Simulation summary

crystal, space group, theory, result
SrMo6Te6, P-6, r2SCAN+rVV10, colour CIELAB (L*) 71; colour CIELAB (a*) 1; colour CIELAB (b*) -4; colour CIELAB (C*) 5
YPt5Si2, Immm, r2SCAN, theoretical band gap with spin-orbit coupling 0.00 eV
La2AuZn4Ge3, P-4m2, r2SCAN, field gradient Vzz (La) -5.39 ×10²¹ V/m²; field gradient's asymmetry (La) 0.49; quadrupole coupling size (La) 26.9 MHz; highest NQR line (La) 5.61 MHz
Mg5NiPd6, Immm, r2SCAN, resistivity times mean free path along worst axis 22.6 ×10⁻¹⁶ Ω m²; spin polarisation of current 42 %
PbAlF5, I4/m, r2SCAN, electron density of states mass 0.89 m_e; effective density of conduction states at 300 K 2.1e+19 per cm³; distance to the next conduction band 0.09 eV; hole mass 5.5 m_e; hole density of states mass 11 m_e; effective density of valence states at 300 K 9e+20 per cm³
La4Mg7Ge6, C2/m, r2SCAN, reflectance (450 nm) 50 %; reflectance (550 nm) 49 %; reflectance (633 nm) 50 %; reflectance (650 nm) 50 %
LuPt2Cu3, R3m, r2SCAN, quadrupole coupling size (Cu) 23.3 MHz; highest NQR line (Cu) 13.2 MHz
Ag2GaSn, P4/mmm, r2SCAN, reflectance (450 nm) 70 %; reflectance (550 nm) 71 %; reflectance (633 nm) 73 %; reflectance (650 nm) 75 %
Sr2NiRh4Sb3, P-4m2, r2SCAN, volume 20.8 Å³/atom
Sc5Pt4Al, P4/mmm, r2SCAN, reflectance (450 nm) 28 %; reflectance (550 nm) 48 %; reflectance (633 nm) 58 %; reflectance (650 nm) 59 %
K2Co3Se4, Fmmm, r2SCAN, electron mass (along a) 1.0 m_e; electron mass (along b) 2.3 m_e; electron mass (along c) 5.8 m_e
ErTiSi, P4/nmm, r2SCAN, mean interband ε2 from 800 to 2500 nm 20